crystal	space group	method	diffusion barrier of oxygen vacancies along the easiest route [eV]
Mg2NiO3	C2/m	r2SCAN+U (on a learned potential's structures, which DFT didn't relax again where its forces were small, with any size correction from that potential's own relaxations)	2.29